Calculations on SrTcO3 (Pnma, no. 62) with DFT-PBE yield a net moment of 0.00 μB/atom. With DFT-r2SCAN, we obtain for lead fluoride sulfate (C2/c, no. 15) a net moment of 0.00 μB/atom. With DFT-r2SCAN, we obtain for Sr2GaRuO6 (P4/mmm, no. 123) a net moment of 0.00 μB/atom. With DFT-PBE, we obtain for ErAl3O6 (C2/c, no. 15) (remark: 4f moments left out) a net moment of 0.00 μB/atom.